Crystal; Method; Remark; Migration barrier (along [001]) [eV]; Migration barrier (along [1-20]) [eV]; Migration barrier in the easiest direction minus the bulk's [eV]; Migration barrier in the easiest direction minus the bulk's, plus the segregation energy [eV]
diffusion of the interstitial O along the Σ5 (210)[001] symmetric tilt grain boundary in fluorite NiSi2; PBEsol; "not checked against measurements; some host atoms leave their sites in the lowest form"; 1.49; 1.49; 0.75; -0.98